We ran LAK on r2SCAN geometries on an In atom (bonded to 6 O; 2.67 Å from the defect) at interstitial H (charge +1; as a hydroxyl; nearest metals Zn at 2.4 Å, In at 2.6 Å, In at 2.7 Å, In at 2.7 Å and Zn at 3.0 Å) in amorphous In-Zn-O with In:Zn = 2:1 (remark: such values missed their lab check, which had only other elements; a learned potential made the glass; includes a lasting rearrangement of the glass) and found that its ¹¹⁵In nuclear quadrupole coupling constant (C_Q) is -130 MHz.
We ran HSE06 hybrid DFT on Au on B's site in zinc-blende BP (space group F-43m) (remark: a charge may not be stable) and found that its highest stable defect charge state is 2 e.
When an O atom (bonded to 1 In and 3 Ga; 3.33 Å from the defect) at interstitial H (charge +1; as a hydroxyl; nearest metals Zn at 2.4 Å, Ga at 2.6 Å, In at 2.7 Å, Ga at 2.9 Å and Ga at 3.3 Å) in a-In–Ga–Zn–O with cation ratio In:Ga:Zn = 1:4:1 is calculated with LAK on r2SCAN geometries (remark: such values missed their lab check; a learned potential made the glass), the ¹⁷O quadrupolar coupling constant C_Q is -1.85 MHz.
We ran harmonic transition-state theory on rev-vdW-DF2 on RhCl(PF3)2(ads) → RhCl(PF3)(ads) + PF3(ads) on O-covered Rh(111), initial O coverage 10.2 atoms nm⁻² (1.57 nm² surface supercell) (remark: this method missed its lab check on clean surfaces' barriers; the barrier may be too high, as the path starts above the reactants' lowest state; may be too fast, as any rise to the separated fragments isn't counted) and found that its log10 of the forward rate constant in s⁻¹ at 200 °C is -0.5, its log10 of the forward rate constant in s⁻¹ at 300 °C is 1.8, its log10 of the forward rate constant in s⁻¹ at 400 °C is 3.3 and its log10 of the reactive sticking probability at 300 °C, assuming no blocking by the layer is 0.0.
We ran ωB97M-V/SMD//B3LYP-D4 with 12 explicit outer waters on aqueous [TiCl2(OH)3(H2O)]²⁻ (octahedral, doublet) and found that its combined IAO charge of all outer-sphere H2O molecules is -0.60 e.
When subsurface interstitial B under the Sc-terminated ScSi(010) surface (axes c < a < b, 1.7 B atoms/nm², most stable site up to 2.15 Å deep) is calculated with rev-vdW-DF2 (remark: run without spin, though it may be magnetic; metastable, as a structure with a displaced host atom lies over 1 eV lower), the B vibrational frequency (lowest of three modes, frozen lattice) is 364 1/cm, the frequency ν of the second stiffest of the three localized B modes with the host held fixed is 587 1/cm and the B vibrational frequency (highest of three modes, frozen lattice) is 728 1/cm.
We ran optB86b-vdW on r2SCAN geometries on a lanthanum-for-silicon substitution in trinickel silicide (space group Pm-3m) (rich limits from the elemental reference phases or the onset of spontaneous vacancy formation, neglecting secondary compound phases) (remark: not checked against measurements) and found that its solution energy of La under Ni-rich conditions, relative to bulk La is 1.10 eV and its solution energy of La under Si-rich conditions, relative to bulk La is 2.91 eV.
We ran PBEsol on HSE06 geometries on Tc on Zn's site in wurtzite ZnO (space group P63mc) (charge +1, spin 2, about Cs symmetry) and found that its total net spin on oxygen atoms is 0.83 electrons, its total net spin on technetium atoms is 2.94 electrons and its total net spin on zinc atoms is 0.23 electrons.
When oxygen vacancy near the interface of silicon (110) with SiO2 (5.0 Å into the amorphous SiO2 from interface 1, total charge 0, reaction: Si-Si + a free H atom → Si• + H-Si, or a bridge of H) is calculated with RPBE (remark: one path at one site in one model; not checked against measurements), the E_initial (ref. neutral site + isolated H atom) is 0.28 eV, the energy of the TS with respect to the neutral site alone and an isolated hydrogen atom is 0.92 eV and the final-state energy vs. neutral site plus a gas-phase H atom is -1.11 eV.
We ran TASK on the H-decorated V_S near the interface between amorphous Al2O3 and monolayer MoS2 (defect depth 1.5 Å from interface 1, host monolayer MoS2) (remark: one site in one model; the same calculation in HSE06 missed its lab check) and found that its (0/-1) charge transition level above the VBM of monolayer MoS2 is 1.32 eV.
We ran HSE06 on r2SCAN geometries on an O atom (bonded to 4 In; 3.92 Å from the defect) at an O vacancy holding two H (charge +2; as one H on metal and a hydroxyl; the missing O was bonded to 3 In; nearest metals In at 2.0 Å, In at 2.3 Å, In at 2.7 Å, Zn at 2.8 Å and In at 3.5 Å) in amorphous In-Zn-O with In:Zn = 5:1 (remark: such values missed their lab check; a learned potential made the glass) and found that its ¹⁷O quadrupolar coupling constant C_Q is 1.56 MHz.
We ran RPBE on r2SCAN geometries on Mo migration by the interstitial mechanism in RuSi (space group Pm-3m) (remark: not checked against measurements; a lower path may be missing) and found that its migration barrier in all three dimensions is 1.13 eV, its formation energy of the highest transition state for Mo migration, referenced to bulk Mo is 8.27 eV and its interstitial migration energy E_m along a path that never takes a substitutional site is 0.41 eV.
When dissociation of adsorbed CN into adsorbed C and N atoms on the Ni/Si-terminated NiSi(111) surface is calculated with rev-vdW-DF2 (remark: not checked against measurements; the surface itself rearranges), the reaction energy with each species adsorbed separately is 0.04 eV.
When a zinc-for-hafnium substitution in hafnon (hafnium orthosilicate) (spin-1/2 center with charge -1, near-Cs symmetry) is calculated with DD-PBE0 on HSE06 geometries (remark: this charge is never the stable one), the total net spin on hafnium atoms is -0.01 electrons, the total net spin on oxygen atoms is 1.03 electrons, the total net spin on silicon atoms is -0.01 electrons and the total net spin on zinc atoms is 0.00 electrons.
We ran DD-PBE0 on HSE06 geometries on a selenium–gold defect pair (Se_Si–Au_Si) in diamond cubic silicon (space group Fd-3m) (charge 0, spin 1/2, about Cs symmetry, nucleus: Si with 4 Si at 2.35 to 2.36 Å, 5.82 Å from the atom with the most spin, mean of 2 alike) (remark: sensitive to the k-mesh) and found that its Voronoi spin population of the atom is 0.015 electrons.
We ran r2SCAN+rVV10 on rev-vdW-DF2 geometries on an ordered monolayer of the thiol C6H6S (R-SH → RS* + ½ H2, R = phenyl) on uncoated θ-TaN(0001) whose outermost layer is Ta (molecules packed at 4.48 per nm², 2 to a cell) (remark: not checked against measurements; the uncoated surface has a lower, rebuilt form; a ring has leant over, and binds through its carbons) and found that its SAM formation energy per molecule vs the unfunctionalized surface and gas-phase precursor (negative if exothermic) is -3.66 eV.
We ran DFT-LDA on wz-ZnO with a cation-site Mn concentration of 8.33% (no applied stress, one quasirandom Zn44Mn4O48 supercell, single-domain homogeneous reversal by way of the h-BN-type structure) (remark: not checked against measurements; a structure has almost no gap, so the k-mesh may be too coarse) and found that its activation barrier for ferroelectric switching is 115.3 meV per formula unit and its total energy change on polarization reversal with the dopant configuration frozen is 0.0 meV per formula unit.
We ran HSE06 on r2SCAN geometries on an O atom (bonded to 2 Ga and 1 Zn; 3.59 Å from the defect) at an O vacancy holding one H (charge +1; as H on metal; the missing O was bonded to 1 Ga and 2 Zn; nearest metals Zn at 1.6 Å, Zn at 1.9 Å, Ga at 2.8 Å, Ga at 3.2 Å and Ga at 3.4 Å) in amorphous Ga-Zn-O with Ga:Zn = 1:1 (remark: such values missed their lab check; a learned potential made the glass; includes a lasting rearrangement of the glass) and found that its ¹⁷O quadrupolar coupling constant C_Q is 5.84 MHz.
When Be on Si's site next to P on Si's site in 4H-SiC (space group P63mc) (4H polytype, charge 0, spin 1/2, on the hexagonal site of Si and the quasi-cubic site of Si, about C1 symmetry, nucleus: Si with 4 C at 1.86 to 1.90 Å, 1.86 Å from the atom with the most spin, the 2nd highest in isotropic coupling's size of 3 such) is calculated with DD-PBE0 on HSE06 geometries, the Voronoi spin population of the atom is 0.007 electrons.
When an O atom (bonded to 1 Ga and 3 Zn; 3.21 Å from the defect) at an O vacancy (charge +2; the missing O was bonded to 1 Ga and 2 Zn; nearest metals Zn at 2.0 Å, Zn at 2.7 Å, Ga at 2.7 Å, Zn at 2.8 Å and Zn at 3.0 Å) in amorphous Ga-Zn-O with Ga:Zn = 1:5 is calculated with r2SCAN meta-GGA (remark: not checked against measurements; a learned potential made the glass; includes a lasting rearrangement of the glass; without the cell's charged background, about 0.2 eV higher per unit of positive charge; with the core hole its sign may differ), the initial-state oxygen 1s core-electron binding energy minus its mean value in the film without defects is 0.06 eV and the change in the atom's initial-state O 1s binding energy on introducing the defect is 0.12 eV.
When the bond scission of adsorbed BHF that gives BF* and H* on iridium (100) is calculated with RPBE//rev-vdW-DF2 (remark: the saddle is mainly another motion than the bond's breaking), the E_a from the adsorbed reactant is 0.00 eV.
When a phosphorus–nitrogen defect pair (P_In–N_P) in zinc-blende indium(III) phosphide (space group F-43m) (energetically preferred configuration in each charge state) is calculated with r2SCAN meta-GGA (remark: the pair may not be bound), the minimum eigenvalue of the elastic dipole tensor P(q = +2), electron chemical potential at the VBM (positive for a defect that expands the host) is -15.0 eV, the middle of the three eigenvalues of the elastic dipole P, charge state q = +2, Fermi level pinned at the VBM, P > 0 for expansion is -13.7 eV and the largest eigenvalue of the defect force-dipole tensor at charge +2, with the Fermi level at the valence band edge (positive when the defect expands the lattice) is -7.0 eV.
When CH3CCH2* → CH2CCH2* + H* on Al/Cu-terminated η2-CuAl(001) (axes b < c < a) is calculated with harmonic transition-state theory on RPBE//rev-vdW-DF2, the log10 of the forward rate constant in s⁻¹ at 200 °C is 4.9, the log10 of the forward rate constant in s⁻¹ at 300 °C is 6.2, the log10 of the forward rate constant in s⁻¹ at 400 °C is 7.1 and the base-10 logarithm of the per-site reverse rate constant in s⁻¹ at 300 °C and unit coverages is 3.7.
When Mg on Si's site next to interstitial Na in α-quartz SiO2 (space group P3221) (charge 0, spin 1/2, about C1 symmetry, nucleus: O with 1 Si at 1.61 Å, 1 Mg at 1.92 Å and 1 Na at 2.43 Å, 2.34 Å from the atom with the most spin) is calculated with PBEsol on HSE06 geometries, the isotropic hyperfine interaction with the oxygen-17 nucleus is -29.2 MHz, the anisotropic part b of the ¹⁷O hyperfine interaction (A∥ = a_iso + 2b) is -61.1 MHz, the e²qQ/h for ¹⁷O is -5.39 MHz and the Voronoi spin population of the atom is 0.398 electrons.